DFT results

[WC] Li2CuCl3 (space group P-3m1), at 9 GPa: average volume per atom = 14.2 Å3/atom
[PBE] NbTaC2 (space group P4/mmm): ρ = 11.01 g/cc, mean NN distance = 2.239 angstrom, lattice parameter a = 3.167 angstrom, unit-cell edge length c = 4.479 angstrom, average nearest-neighbor distance at the 6-coordinate Nb site = 2.239 angstrom
[PET-OMat-S (machine-learned potential)] Mn4SiGe3 (space group R3), +1.5% biaxial strain in the (11-20) plane: E_strained − E_unstrained = 4.905 meV per atom, mean in-plane stress σ∥ (positive = tensile) = 3.901 GPa
[SevenNet-l3i5 (machine-learned potential)] Mg2SnGeO6 (space group R3): stiffness matrix element C44 = 89.32 GPa, Hill-averaged Poisson ratio = 0.270, polycrystalline longitudinal elastic wave velocity vl = 7.477 km/s, isotropic aggregate VS = 4.194 km/s, Debye temperature derived from elastic moduli = 630.0 K